Calculated properties

Compound  Symmetry  Theory  Remark  B_0 [GPa]
monoclinic Na2AgCl3  No. 12  MACE-MPA-0 (machine-learned potential)  -  27
orthorhombic Pd5Au3  No. 65  PET-MAD-S 1.6 (machine-learned potential)  -  150
V11Ru  Immm  PET-MAD-S 1.6 (machine-learned potential)  -  144
monoclinic Fe12Ir2AlSn  No. 10  MACE-MPA-0 (machine-learned potential)  -  176
Li2BaSrBi2  C2/m  r2SCAN meta-GGA  -  30
monoclinic NaHgSe  No. 12  DFT (PBEsol)  doubtful: it relaxed to a cell whose proportions differ from the given one's by over 8%  14
monoclinic Cd2Pb2PAs3  No. 5  SevenNet-0 (machine-learned potential)  -  44
tetragonal RbF2  No. 139  DFT (PBEsol)  -  22